DFT results

- CaF6Se [C2/m, no. 12]: GGA-PBEsol calculated minimum direct band gap 4.621 eV